{"compound": "Ru(0001), with a quarter layer of O in hcp hollows (2×2)", "system": "surface Ru atom (bonded to H and 9 Ru; 1.2 Å below the adsorbate-free surface's top heavy atom; one of 2 alike) beside intact adsorbed SiMe3(NEt2), coverage 0.99 per nm²", "method": "PBEsol ΔSCF on r2SCAN+rVV10 geometries", "remark": "its lab check passed, but had no case like this", "BE(Ru 3d5/2) relative to the Fermi edge with single-line experimental calibration [eV]": 279.60, "ΔE_B(Ru 3d5/2) relative to the substrate line [eV]": -0.39}